Calculated properties

| formula | space group | method | result |
|---|---|---|---|
| VS2F5 | P1 | HSE06 | largest magnitude of the magnetisation integrated over one V-centred atomic sphere 0.75 μ_B; largest magnitude of the magnetisation integrated over one S-centred atomic sphere 0.12 μ_B |
| KAl<sub>2</sub>Br<sub>8</sub> | P-1, no. 2 | HSE06 | largest magnitude of the magnetisation integrated over one Br-centred atomic sphere 0.32 μ_B |